Formula & Symmetry & System & Theory & Remark & Result \\
\hline
PbSiS₂F₂ & Pmn2₁ & - & rev-vdW-DF2 & - & hole mass (harmonic mean over directions) 1.387 m_e \\
monoclinic Na$_2$CO$_3$ & - & biaxial ε$_∥$ = -0.75%, (001) plane & PBE & doubtful & hole mass (harmonic mean over directions) 3.014 m_e \\
CdZnS2 & P3m1 & +2% uniaxial strain along [11-20] & PBE & - & hole mass (harmonic mean over directions) 0.393 m_e; energy relative to the unstrained cell 1.506 meV/atom; uniaxial stress, positive in tension 1.179 GPa \\
In$_4$Ga$_2$P$_3$As$_3$ & Cm & (001) in-plane biaxial strain of -1.5%, no out-of-plane cell relaxation & PBEsol & - & hole mass (harmonic mean over directions) 0.079 m_e; energy relative to the unstrained cell 6.306 meV/atom; mean in-plane stress, positive in tension -2.571 GPa \\